Simulation summary

Task: estimate the r2SCAN+rVV10 result for the reaction HF(g) → F(surface) + 1/2 H2(g) on F adsorbed on clean Si(100)-p(2×2) with tilted dimers, 3.4 atoms/nm² (1.18 nm² slab cell) (remark: this method missed its lab check on metals).
Answer: average reaction energy from zero to this coverage -2.06 eV

Q: What does HSE06//r2SCAN+rVV10 give for the reaction O(surface) + Cl2(g) → 2 Cl(surface) + 1/2 O2(g) on (0001) face of α-quartz (SiO2), originally adsorbate-free and capped by Si-O-Si bridges, with 7.0 × 10¹⁴ O atoms/cm² each replaced by 2 Cl (1.44 nm² slab cell) (remark: not checked against measurements; a rebuilt layer, which a real surface needn't reach)?
A: The average reaction energy from zero to this coverage is 0.95 eV.

Task: estimate the rev-vdW-DF2//r2SCAN+rVV10 result for the reaction 1/2 F2(g) → F(surface) on initially bare Si0.5Ge0.5(100), with buckled dimers (p(2×2)), after adsorbing 6.5 F per nm² (1.23 nm² slab cell) (remark: r2SCAN+rVV10 missed its lab check on metals; a rebuilt layer, which a real surface needn't reach; one random arrangement of the alloy).
Answer: average reaction energy from zero to this coverage -4.24 eV and mean energy of reaction for raising the coverage from 4.9 per nm² to this value -4.17 eV

Q: What does r2SCAN+rVV10 give for the reaction OH(surface) + 1/2 Br2(g) → Br(surface) + 1/2 O2(g) + 1/2 H2(g) on hydroxylated monoclinic HfO2(-111), with 2.3 terminal OH and 2.3 bridging OH per nm², after replacing 4.6 OH per nm² by Br (1.31 nm² cell) (remark: not checked against measurements)?
A: The average reaction energy from zero to this coverage is 1.65 eV.

Q: What does r2SCAN+rVV10 give for the reaction H(g) → H(surface) on Al(111) surface carrying 29.0 adsorbed hydrogen atoms per nm², with no termination before adsorption (0.83 nm² slab cell) (remark: this method missed its lab check; a rebuilt layer, which a real surface needn't reach)?
A: The average reaction energy from zero to this coverage is -2.29 eV.

Q: What does r2SCAN+rVV10 give for the reaction H2O(g) → O(surface) + H2(g) on Cu(100) surface carrying 3.9 adsorbed oxygen atoms per nm², with no termination before adsorption (1.01 nm² slab cell) (remark: this method missed its lab check)?
A: The average reaction energy from zero to this coverage is 0.16 eV.

Q: What does r2SCAN+rVV10 give for the reaction HCl(g) → HCl(surface, split or whole) on initially bare a-Al2O3 with 14.4 HCl adsorbed per nm² (1.11 nm² slab cell) (remark: not checked against measurements; a rebuilt layer, which a real surface needn't reach; one patch of a glass that a learned potential made)?
A: The average reaction energy from zero to this coverage is -0.85 eV and the mean energy of reaction for raising the coverage from 9.9 per nm² to this value is -0.24 eV.

Q: What does r2SCAN+rVV10 give for the reaction OH(surface) + HCl(g) → Cl(surface) + H2O(g) on AlN(10-10), with one OH on each top Al and one H on each top N, after replacing 2.2 OH per nm² by Cl (0.93 nm² slab cell) (remark: not checked against measurements; the starting surface has a lower form)?
A: The average reaction energy from zero to this coverage is -0.17 eV and the mean energy of reaction for raising the coverage from 1.1 per nm² to this value is -0.14 eV.